Calculated properties

compound  case  theory  remark  log10 of the zero-point-corrected reverse rate per second (at 125 °C)  log10 of the zero-point-corrected reverse rate per second (at 400 °C)
O vacancy near the SiO2/Si0.75Ge0.25(001) interface, Si0.75Ge0.25 coherently strained to Si  0.9 Å into the Si0.75Ge0.25 from interface 1, total charge 0, reaction: Si-Si + H2 → Si-H + H-Si  r²SCAN + transition-state theory with a kT/h prefactor  one path at one site in one model; not checked against measurements  -11.9  -1.5
missing O atom near the interface of amorphous HfO2 with amorphous SiO2  2.7 Å into the amorphous HfO2 from interface 1, total charge 0, reaction: the O vacancy + H2 → 2 H on its cations  r²SCAN + transition-state theory with a kT/h prefactor  one path at one site in one model; not checked against measurements  -19.9  -6.3
V_O near the SiO2/Al0.25Ga0.75N interface on the polar faces of Al0.25Ga0.75N  1.0 Å into the amorphous SiO2 from interface 1, the metal face, (0001), of Al0.25Ga0.75N against SiO2, total charge 0, reaction: the O vacancy + H2 → 2 H on its cations  HISS + transition-state theory with a kT/h prefactor  one path at one site in one model; not checked against measurements  -6.0  1.9
As_2O≡Ga• centre near the interface of Al2O3 on Ga-terminated GaAs(001)  0.5 Å into the GaAs from interface 2, the lower cation-terminated (001) face of GaAs against Al2O3, total charge 0, reaction: Ga• + HF → Ga-F + H  HSE06 + transition-state theory with a kT/h prefactor  one path at one site in one model; the released atom ends up bonded, not free; not checked against measurements  -4.0  3.2
a regular O atom near the interface of amorphous Al2O3 on amorphous In3GaZn2O8  3.9 Å into the amorphous In3GaZn2O8 from interface 1, total charge +1, reaction: O-H → H on another O, sought towards the channel's middle  HISS + transition-state theory with a kT/h prefactor  one path at one site in one model; may include a change elsewhere in the stack; more than one step, with one saddle converged; the products have a lower arrangement; not checked against measurements  8.2  10.4
threefold-coordinated Si atom bonded to two Si and one O, close to the HfSiO4/Si(001) interface  0.6 Å into the Si from interface 2, the lower (001) face of Si against HfSiO4, total charge 0, reaction: Si• + H2O → Si-OH + H  HISS + transition-state theory with a kT/h prefactor  one path at one site in one model; the bonds that change differ from those named; the released atom ends up bonded, not free; the products have a lower arrangement; not checked against measurements  3.0  7.3
SiO2 on Si(001)  Si dangling bond (backed by three Si, a model of the Pb1 centre) near the interface, 0.6 Å into the Si from interface 2, total charge 0, reaction: Si-H + H2O → Si-OH + H2  RPBE + transition-state theory with a kT/h prefactor  one path at one site in one model; the products have a lower arrangement; not checked against measurements  -5.1  2.5
Si4O5N2/Si(001)  Si dangling bond (backed by three Si, a model of the Pb1 centre) near the interface, 1.0 Å into the Si from interface 2, total charge 0, reaction: Si-H + H2O → Si-OH + H2  r²SCAN+rVV10 + transition-state theory with a kT/h prefactor  one path at one site in one model; the bonds that change differ from those named; the products have a lower arrangement; not checked against measurements  -4.9  2.6
missing O atom near the interface of amorphous SiO2 with amorphous InGaZnO4  3.1 Å into the amorphous InGaZnO4 from interface 2, total charge +1, reaction: H in the O vacancy → the vacancy + H on a nearby anion  HISS + transition-state theory with a kT/h prefactor  one path at one site in one model; the products have a lower arrangement; not checked against measurements  6.4  9.3
N dangling bond (backed by two Si) near the interface of Si3N4 on the polar faces of GaN  2.4 Å into the amorphous Si3N4 from interface 2, the N face, (000-1), of GaN against Si3N4, total charge 0, reaction: N-H + H′2 → N-H′ + HH′  HSE06 + transition-state theory with a kT/h prefactor  one path at one site in one model; an end point may not be fully relaxed; more than one step, with one saddle converged; not checked against measurements  -0.7  5.1
an O vacancy near the interface of amorphous Al2O3 on ZnO(11-20)  5.5 Å into the ZnO from interface 1, total charge +1, reaction: H in the O vacancy → the vacancy + H on a nearby anion  r²SCAN + transition-state theory with a kT/h prefactor  one path at one site in one model; the products have a lower arrangement; not checked against measurements  2.3  6.9
V_O near the SiO2/GaN interface on the polar faces of GaN  0.7 Å into the amorphous SiO2 from interface 1, the Ga face, (0001), of GaN against SiO2, total charge +2, reaction: H in the O vacancy + H on a nearby anion → the vacancy + H2  HSE06 + transition-state theory with a kT/h prefactor  one path at one site in one model; not checked against measurements  0.4  5.7
an O vacancy near the interface of amorphous HfO2 on amorphous In3GaZn2O8  2.9 Å into the amorphous In3GaZn2O8 from interface 1, total charge +1, reaction: H in the O vacancy → the vacancy + H on a nearby anion  HISS + transition-state theory with a kT/h prefactor  one path at one site in one model; the products have a lower arrangement; not checked against measurements  3.7  7.7
Si dangling bond back-bonded to one Ge, one O and one Si near the interface of HfO2/SiO2 on Si0.75Ge0.25(001) pseudomorphically strained to Si  0.6 Å into the Si0.75Ge0.25 from interface 1, the upper (001) face of Si0.75Ge0.25 against SiO2, total charge 0, reaction: Si-H + NH3 → Si-NH2 + H2  HISS + transition-state theory with a kT/h prefactor  one path at one site in one model; an end point may not be fully relaxed; more than one step, with one saddle converged; the path dips below its end; the products have a lower arrangement; not checked against measurements  -2.2  4.2
As dangling bond, one As, one Ga and one In backbond, near the Al2O3/In0.5Ga0.5As(001) interface with As-terminated In0.5Ga0.5As  1.3 Å into the In0.5Ga0.5As from interface 1, the upper As-terminated (001) face of In0.5Ga0.5As against Al2O3, total charge 0, reaction: As-H + H2O → As-OH + H2  r²SCAN + transition-state theory with a kT/h prefactor  one path at one site in one model; an end point may not be fully relaxed; more than one step, with one saddle converged; the path dips below its end; not checked against measurements  -1.5  4.6
missing O atom near the interface of amorphous Al2O3 with amorphous InGaZn4O7  0.2 Å into the amorphous InGaZn4O7 from interface 2, total charge 0, reaction: the O vacancy + H2 → 2 H on its cations  HISS + transition-state theory with a kT/h prefactor  one path at one site in one model; an end point may not be fully relaxed; the path dips below its end; not checked against measurements  4.1  7.9
near-interface N vacancy in Al2O3/GaN(0001)  4.1 Å into the GaN from interface 1, the Ga face, (0001), of GaN against Al2O3, total charge +2, reaction: H in the N vacancy → the vacancy + H on a nearby anion  HSE06 + transition-state theory with a kT/h prefactor  one path at one site in one model; the products have a lower arrangement; not checked against measurements  1.9  6.7
regular Ge-O bond near the interface of GeO2 on Ge(001)  1.4 Å into the amorphous GeO2 from interface 1, total charge 0, reaction: Ge-O + HF → Ge-F + H-O  HISS + transition-state theory with a kT/h prefactor  one path at one site in one model; may include a change elsewhere in the stack; not checked against measurements  4.0  7.9
O vacancy near the amorphous-Al2O3/bixbyite-In2O3(001) interface  1.2 Å into the amorphous Al2O3 from interface 1, total charge 0, reaction: the O vacancy + H2 → 2 H on its cations  HISS + transition-state theory with a kT/h prefactor  one path at one site in one model; an end point may not be fully relaxed; more than one step, with one saddle converged; not checked against measurements  -4.2  3.0
regular O site near the interface between amorphous InGa3Zn2O8 and amorphous HfO2 on top of it  1.0 Å into the amorphous HfO2 from interface 1, total charge +1, reaction: O-H → H on another O, sought towards the channel's middle  r²SCAN + transition-state theory with a kT/h prefactor  one path at one site in one model; not checked against measurements  10.8  11.9
near-interface Si dangling-bond defect backed by one N and two C at nitrided SiO₂ on 4H-SiC(11-20)  0.6 Å into the 4H-SiC from interface 2, total charge 0, reaction: Si• + H2O → Si-OH + H  LC-ωPBE + transition-state theory with a kT/h prefactor  one path at one site in one model; the bonds that change differ from those named; an end point may not be fully relaxed; not checked against measurements  -0.5  5.2
regular Hf-O bond near the interface of HfO2 on Si(001)  1.7 Å into the amorphous HfO2 from interface 1, the upper (001) face of Si against HfO2, total charge 0, reaction: among the atoms of Hf-O + H2, a step that breaks Si-O and H-H and forms Si-H, O-Hf and O-H  r²SCAN+rVV10 + transition-state theory with a kT/h prefactor  one path at one site in one model; a more direct path may be much lower; an end point may not be fully relaxed; more than one step, with one saddle converged; not checked against measurements  1.1  6.1
an N dangling bond (backed by two Si) near the interface of Si3N4 on Si(001)  3.0 Å into the amorphous Si3N4 from interface 1, total charge 0, reaction: N• + H2 → N-H + H  r²SCAN + transition-state theory with a kT/h prefactor  one path at one site in one model; the released atom ends up bonded, not free; an end point may not be fully relaxed; not checked against measurements  1.7  6.5
regular O site near the interface between amorphous InGaZnO4 and amorphous Al2O3 on top of it  1.6 Å into the amorphous InGaZnO4 from interface 2, total charge +1, reaction: O-H → H on another O, sought towards the channel's middle  r²SCAN + transition-state theory with a kT/h prefactor  one path at one site in one model; an end point may not be fully relaxed; may include a change elsewhere in the stack; the products have a lower arrangement; not checked against measurements  8.8  10.7